Calculated properties

TiSi2 (space group Cmcm), off-stoichiometric, +0.2 at.% Si
functional: r2SCAN + transition-state theory with r2SCAN vibrations
remark: this method missed its lab check on diffusion in compounds; leaves out a mechanism that could be faster; a lower path may exist
Arrhenius activation energy of the c-axis mass-transport diffusion coefficient of Ti (not the tracer coefficient) at 300 °C: 3.77 eV
log₁₀(Dc / cm² s⁻¹) for net Ti transport at 100 °C (non-tracer): -51.4
log₁₀(Dc / cm² s⁻¹) for net Ti transport at 300 °C (non-tracer): -33.6
log₁₀(Dc / cm² s⁻¹) for net Ti transport at 400 °C (non-tracer): -28.7
D0 of Ti for net transport (not tracer), ∥ c: 0.4 cm²/s
activation volume ΔV* of the net-transport diffusion coefficient of Ti along c (not the tracer coefficient): 1.22 atomic volumes